Computed values

wurtzite gallium nitride [P63mc], oxygen-on-nitrogen substitution adjacent to a vacancy on the nitrogen sublattice, charge +1, spin 1/2, about Cs symmetry, nucleus: Ga with 3 N at 1.94 to 1.98 Å, 2.91 Å from the atom with the most spin
functional: r2SCAN on HSE06 geometries
C_Q(⁶⁹Ga): 32.1 MHz
local spin population from Voronoi analysis: 0.048 electrons

beta-gallium oxide, lithium-on-gallium substitution adjacent to a nitrogen-on-oxygen substitution, charge +1, spin 1, on the Ga site with 4 O at a mean 1.84 Å and the O site with 3 Ga at a mean 1.91 Å, about C1 symmetry, nucleus: Ga with 4 O at 1.80 to 1.99 Å, 2.74 Å from the atom with the most spin
functional: r2SCAN on HSE06 geometries
C_Q(⁶⁹Ga): 58.1 MHz
local spin population from Voronoi analysis: 0.028 electrons